Computed values

formula; space group; system; method; remark; isotropic ⁷³Ge hyperfine coupling a [MHz]; axial ⁷³Ge hyperfine coupling b (A∥ = a + 2b) [MHz]
diamond-cubic Ge; Fd-3m; Y on Ge's site, at the measured lattice, charge 0, spin 1/2, about C3v symmetry, nucleus: Ge with 4 Ge at 2.45 to 2.48 Å, 4.35 Å from the atom with the most spin, mean of 3 alike; DD-PBE0 on HSE06 geometries; "this charge is never the stable one; probably depends on the cell's size; sensitive to the k-mesh; the isotropic part lacks core polarization"; -5.35; -1.46
argutite (germania); -; Fe-for-Ge substitution (Fe_Ge), charge +1, spin 3/2, about D2h symmetry, nucleus: Ge with 6 O at 1.87 to 1.97 Å, 3.47 Å from the atom with the most spin, mean of 4 alike; DD-PBE0 on HSE06 geometries; the isotropic part lacks core polarization; -0.73; -0.08